First-principles data

1. red lead (Pb3O4), H_i defect: derived from the study of a defect (r2SCAN, against HSE06's band edges), and from the study of self-trapping (r2SCAN, with the carrier's self-interaction removed) energy cost of replacing a hole with a proton -1.11 eV
2. low cristobalite (silica): derived from the study of a defect (r2SCAN, against HSE06's band edges), and from the study of self-trapping (r2SCAN, with the carrier's self-interaction removed) energy cost of replacing a hole with a proton -1.01 eV